Calculated properties

formula; case; theory; remark; energy barrier for the surface reaction from the adsorbed initial state [eV]; apparent activation energy relative to the gas-phase reactant [eV]
reaction Ir(EtCp)(chd)* → Ir(chd)* + (EtCp)* on Ir(211); chd: 1,3-cyclohexadiene; RPBE//rev-vdW-DF2; -; 0.08; -1.83
reaction Al(C2H5)2F(a) → Al(C2H5)2(a) + F(a) on Al-terminated γ-TiAl(110); -; optB88-vdW//rev-vdW-DF2; "the same calculation in rev-vdW-DF2 missed its lab check; a reactant or product has no intact minimum"; 0.52; -1.09